Simulation summary

r²SCAN+rVV10 run on hieratite (K2SiF6) finished: ρ = 2.93 g/cm3, ΔE vs. competing phases = 5 meV atom⁻¹, cohesion energy = 4.79 eV atom⁻¹ [expt.: density = 2.665 g/cm³ (cubic, 290 K)]